Calculated properties

orthorhombic Ni2Si (nickel silicide) (Pnma, #62), O_i diffusion, along the [010] axis of most rapid transport, exposed to H2O and H2 at 1 bar each, treated as a dilute solid solution with no compound precipitation | r2SCAN + harmonic transition-state theory (remark: not checked against measurements) | log10 P (permeability in atoms/m/s, T = 100 °C): -26.4 | log10 P (permeability in atoms/m/s, T = 400 °C): -5.8 | log10 P (permeability in atoms/m/s, T = 800 °C): 4.0
Fe (Im-3m), H migration by the interstitial mechanism, ferromagnetic, no tunneling, under 1 bar of H2, as if the solution stayed dilute and no compound formed | r2SCAN + harmonic transition-state theory on rescaled RPBE geometries and vibrations (remark: the same calculation in RPBE missed its lab check on activation energies; rough, as the barrier is comparable to kT; this functional tends to overestimate metals' moments) | log10 P (permeability in atoms/m/s, T = 100 °C): 17.0 | log10 P (permeability in atoms/m/s, T = 400 °C): 18.0 | log10 P (permeability in atoms/m/s, T = 800 °C): 18.5